* Pnnm Pd2B(101) on P-3m1 Ba5Ta4O15(0001): r2SCAN+rVV10 d_min (film–substrate) 2.41 angstrom, potential step due to the interface dipole 2.62 eV